{"formula": "bixbyite In2O3", "sg": "Ia-3", "case": "Ga on In's site, on the In site with 6 O neighbours at a mean 2.18 Å, net spin 1 μB at charge +1 and 0 μB at charge 0", "xc": "HISS + one-dimensional multiphonon theory with HSE06 coupling", "remark": "other routes probably dominate; such values missed their lab check badly, and real capture can be far faster", "σ_n(T = 300 K) for direct multiphonon capture of an electron at a defect of charge +1 [cm²]": 7.7e-19}
{"formula": "wurtzite gallium nitride", "sg": "P6_3mc", "case": "phosphorus at the nitrogen position, net spin 1 μB at charge +1 and 0 μB at charge 0", "xc": "DD-r2SCAN + one-dimensional multiphonon theory with HSE06 coupling", "remark": "from an extrapolated curve; near or past the s-wave limit, so it only shows fast capture; such values missed their lab check badly, and real capture can be far faster", "hole capture cross section by direct multiphonon emission at room temperature for the defect in charge state 0 [cm²]": 1e-13}